Compound  Symmetry  Functional  Remark  ΔH$_{mix}$ relative to Bi$_{2}$GeO$_{5}$ (Cmc21) and Sb$_{2}$GeO$_{5}$ (Cmc21) [meV atom⁻¹]
BiSb$_{3}$Ge$_{2}$O$_{10}$  P1  HSE06  doubtful: it includes the strain energy of another functional's geometry  -7.342